Simulation summary

r2SCAN ΔSCF on r2SCAN+rVV10 geometries gives a surface Hf atom (bonded to 3 O and 3 F, and to N of the adsorbate; 2.7 Å below the adsorbate-free surface's top heavy atom) beside intact adsorbed HNMe2 on amorphous HfO2 with 6.7 F per nm² (coverage 0.84 per nm²) (remark: its lab check passed, but had no case like this; one small patch, and a learned potential made the glass; the surface is metastable, as it has a lower form; a bond of the surface opens; less sure for a transition metal in a compound) a Hf 4f7/2 binding energy shift relative to the substrate peak of 0.56 eV, a ΔBE_initial(Hf 4f7/2) vs. substrate peak of 0.41 eV and a Hf 4f7/2 final-state shift vs. the substrate line of 0.15 eV.